First-principles data

An In atom (neighbours O at 2.07, 2.13, 2.20 and 2.21 Å; H at 1.83 Å; nearest metal Ga at 2.94 Å; 1.83 Å from the defect) at interstitial H (charge -1; as H on metal; nearest metals In at 1.8 Å, In at 2.0 Å, Zn at 2.4 Å, Zn at 2.7 Å and In at 3.2 Å) in amorphous In-Ga-Zn-O (In:Ga:Zn = 2:1:2) was studied in r²SCAN ΔSCF (remark: not checked against measurements; a learned potential made the glass; usually not the lowest form at this charge; without the cell's charged background, about 0.2 eV higher per unit of positive charge), where its In 3d XPS binding energy shift vs. the mean over In atoms in the defect-free film equals 0.01 eV.

Mn in solid solution in elemental tantalum (P42/mnm) was studied in RPBE on r²SCAN geometries (remark: the same calculation in r2SCAN missed its lab check), where its equilibrium Ea for interstitial diffusion, from the ground-state site equals 3.01 eV.

Mn-on-Mo substitution at the tetragonal-MoSi2(110)/Ti(0001) coincidence interface (one solute per 0.71 nm² of interface, lattice-matched at 4:9 surface cells with a 0.1° twist, mismatch strain of 2.8% and 2.5% taken up by Ti) was studied in PBEsol (remark: the same calculation in r2SCAN missed its lab check; an idealized interface, with no sites tried inside the Ti; the conductor would break within itself first), where its Rice-Wang change in work of separation per solute atom, solute on the Ti fracture surface (negative if embrittling) equals 2.85 eV.

Within RPBE//rev-vdW-DF2, SiH4 on the Si-terminated CoSi2(111) surface bearing 1.3 N,N′-diisopropylacetamidinate ligands per nm² (1.49 nm² cell, iPr-amd: N,N'-diisopropylacetamidinate) (remark: the same calculation in rev-vdW-DF2 missed its lab check on clean surfaces; the clean surface's cell may differ in width) is found to have an adsorption energy difference from the bare surface (positive if weaker) of 0.09 eV.